{"formula": "GaSb, doped with 10^20.03 cm⁻³ Zn, grown at 400 °C with anion share 0.85 and 10^−3 bar of hydrogen, annealed at 400 °C", "xc": "HSE (33% exact exchange) defect energies in mass action", "remark": "in holes, at the solubility limit", "base-10 logarithm of the doping limit per cm³": 20.28}
{"formula": "ZnTe–CdTe alloy (20% CdTe) doped with Li to 10^17 cm⁻³ and grown at 750 °C at anion share 1", "xc": "VASP (PBEsol with hybrid band edges)", "remark": "in holes, at the solubility limit", "base-10 logarithm of the doping limit per cm³": 18.15}
{"formula": "GaSb, doped with 10^19.65 cm⁻³ Ge, grown at 520 °C with anion share 0", "xc": "Our DFT code (r²SCAN)", "remark": "in holes, at the solubility limit", "base-10 logarithm of the doping limit per cm³": 20.61}
{"formula": "BAs containing 10^18.78 Be atoms/cm³, grown at 900 °C and anion richness 0 (0 = anion-poor, 1 = anion-rich)", "xc": "VASP (PBEsol)", "remark": "in holes, at the solubility limit", "base-10 logarithm of the doping limit per cm³": 19.87}
{"formula": "GaSb containing 10^18.1 Si atoms/cm³, grown at 520 °C and anion richness 0 (0 = anion-poor, 1 = anion-rich)", "xc": "Our DFT code (r²SCAN)", "remark": "in holes, at the solubility limit", "base-10 logarithm of the doping limit per cm³": 20.34}
{"formula": "WSe2 containing 10^18 Ta atoms/cm³, grown at 600 °C and anion richness 0.7 (0 = anion-poor, 1 = anion-rich)", "xc": "VASP (PBEsol with hybrid band edges)", "remark": "in holes, at the solubility limit", "base-10 logarithm of the doping limit per cm³": 19.82}
{"formula": "SnSe containing 10^19 Na atoms/cm³, grown at 450 °C and anion richness 1 (0 = anion-poor, 1 = anion-rich)", "xc": "HSE (33% exact exchange) defect energies in mass action", "remark": "in holes, at the solubility limit", "base-10 logarithm of the doping limit per cm³": 19.45}
{"formula": "aluminum-doped germanium grown at 800 °C with a dopant concentration of 10^19.7 cm⁻³", "xc": "VASP (PBEsol with hybrid band edges)", "remark": "in holes, at the solubility limit", "base-10 logarithm of the doping limit per cm³": 20.35}
{"formula": "CdTe, doped with 10^17.2 cm⁻³ P, grown at 1000 °C with anion share 0.25", "xc": "Our DFT code (r²SCAN)", "remark": "in holes, at the solubility limit", "base-10 logarithm of the doping limit per cm³": 19.86}
{"formula": "SnS + 50% SnSe (dopants: Na 10^19.1/cm³ and Cl 10^16.3/cm³, growth conditions: 625 °C and anion share 1)", "xc": "VASP (PBEsol with hybrid band edges)", "remark": "in holes, at the solubility limit", "base-10 logarithm of the doping limit per cm³": 20.38}
{"formula": "SiGe grown at 900 °C with 47% Ge and Ga doping of 10^20.18 cm⁻³", "xc": "HSE (25% exact exchange in Si, 33% in Ge) defect energies in mass action", "remark": "in holes, at the solubility limit", "base-10 logarithm of the doping limit per cm³": 20.24}
{"formula": "Ge, doped with 10^20.05 cm⁻³ Ga, grown at 750 °C", "xc": "VASP (PBEsol with hybrid band edges)", "remark": "in holes, at the solubility limit", "base-10 logarithm of the doping limit per cm³": 20.54}
{"formula": "4H-SiC, doped with 10^18 cm⁻³ B, grown at 2025 °C with anion share 1 and 10^−0.5 bar of hydrogen", "xc": "Our DFT code (r²SCAN)", "remark": "hydrogen from H2 or its compound with the anion, whichever gives it the lower chemical potential; in holes, at the solubility limit", "base-10 logarithm of the doping limit per cm³": 18.93}
{"formula": "MoS2, doped with 10^18.35 cm⁻³ As, grown at 1000 °C with anion share 1", "xc": "VASP (PBEsol with hybrid band edges)", "remark": "in holes, at the solubility limit", "base-10 logarithm of the doping limit per cm³": 14.87}
{"formula": "ZnTe–CdTe alloy (10% CdTe) doped with P to 10^17.05 cm⁻³, grown at 750 °C, anion share 0 and a hydrogen partial pressure of 10^0 bar, with a post-growth anneal at 400 °C", "xc": "Our DFT code (r²SCAN)", "remark": "in holes, at the solubility limit", "base-10 logarithm of the doping limit per cm³": 19.99}
{"formula": "GaSe, doped with 10^17.9 cm⁻³ Zn, grown at 900 °C with anion share 1", "xc": "Our DFT code (r²SCAN)", "remark": "in holes, at the solubility limit", "base-10 logarithm of the doping limit per cm³": 17.64}